monoclinic HfO2 [P21/c], Ag on Hf's site, net spin 1 μB at charge +2 and 0 μB at charge +1, in a metastable form at charge +1
functional: HISS
remark: the host also self-traps holes; such barriers missed their lab check, and real ones can be far lower
E_b,p (classical, CC diagram, q = +1 before capture): 0.06 eV
Marcus barrier for hole capture in charge state +1: 0.06 eV